Calculated properties

Compound  Symmetry  Theory  D(E_F) with spin-orbit interaction [per eV per atom]
Li2PaTiSe4  P2/m, #10  r2SCAN  0.04
YAu6Zn6  P6/mmm, #191  r2SCAN  0.25